Simulation summary

formula	space group	case	functional	formation energy from the elements [eV per atom]	measured
CoNb4S8	P63/mmc	-	DFT-r2SCAN	-1.21	-
La₂Ti₃VO₁₀	I4̄m2	-	DFT-r2SCAN	-3.38	-
ferrobustamite (Ca₅FeSi₆O₁₈)	-	-	r2SCAN+U	-3.22	-
RhGa0.5Mg0.5	Pm-3m	random alloy	DFT-r2SCAN	-0.71	-
Ga0.208Al1.792O3	R-3c	random alloy	DFT-r2SCAN	-3.17	-
AgGa0.233Al0.767O2	R-3m	random alloy	DFT-r2SCAN	-2.00	-
FeSi-type RhSn	-	-	DFT-r2SCAN	-0.46	-
inverse spinel NiAl₂O₄	Imma	-	r2SCAN+U	-2.73	NiAl2O4 (cubic, Fd-3m): formation enthalpy -1920.5 kJ/mol, or -2.8435 eV/atom (298 K)
TiTaMoGa	P4mm	-	DFT-r2SCAN	-0.34	-
(BiₓGa₁₋ₓ)₂Te₃ (x = 0.9335)	R3̄m	disordered solid solution	r2SCAN+rVV10	-0.26	-
La₂CrN₄	Pnma	-	DFT-r2SCAN	-1.36	-
Co3N	P6322	-	DFT-r2SCAN	0.17	-
Cr0.5Zn0.5Pt3	Pm-3m	random alloy	DFT-r2SCAN	-0.36	-
Ni₃Si₀.₂₅Ga₀.₇₅	Pm3̄m	disordered solid solution	DFT-r2SCAN	-0.32	-
ThICl₃	C2/m	-	r2SCAN+rVV10	-2.25	-
MoAl₅	R3̄c	-	DFT-r2SCAN	-0.26	-